Crystal & Symmetry & Case & Functional & Remark & Anisotropic component (A∥ − A$_{iso}$)/2 of the ⁹¹Zr hyperfine tensor [MHz] \\
\hline
monoclinic ZrO2 & P21/c & Sc on Zr's site next to Ta on Zr's site, charge -1, spin 1/2, about C1 symmetry, nucleus: Zr with 7 O at 2.05 to 2.28 Å, 3.45 Å from the atom with the most spin & PBEsol on HSE06 geometries & hardly checked against measurements for such a metal; the isotropic part lacks core polarization & 0.75 \\
ordered Hf$_{0.5}$Zr$_{0.5}$O$_2$ & Pc, No. 7 & W$_\text{Hf}$ center, polar orthorhombic phase, Hf and Zr in alternate (001) planes, charge 0, spin 1, about C1 symmetry, nucleus: Zr with 7 O at 2.04 to 2.26 Å, 3.44 Å from the atom with the most spin & HSE06 & hardly checked against measurements for such a metal; the isotropic part lacks core polarization & -0.33 \\